LDA run on wurtzite MgO, stress-free (remark: not checked against measurements; the wurtzite cell's phonons weren't tested) finished: energy relative to the rock-salt phase = 162.3 meV per formula unit
r2SCAN+rVV10 run on wurtzite MgO with 3 Be for Mg in 16 formula units, lowest-energy config. found, stress σ = 0 (remark: not checked against measurements; the wurtzite cell's phonons weren't tested) finished: energy relative to the rock-salt phase = 46.6 meV per formula unit
PBEsol run on wurtzite MgO with 2 Be for Mg in 16 formula units, one quasi-random cell, stress-free (remark: not checked against measurements; the wurtzite cell's phonons weren't tested) finished: energy relative to the rock-salt phase = 67.6 meV per formula unit
PBEsol run on wurtzite MgO with 6 Be for Mg in 16 formula units, single SQS, relaxed to zero stress (remark: not checked against measurements; the rock-salt cell is probably only metastable; the rock-salt cell is far from its ideal form; the wurtzite cell's phonons weren't tested) finished: energy relative to the rock-salt phase = -79.8 meV per formula unit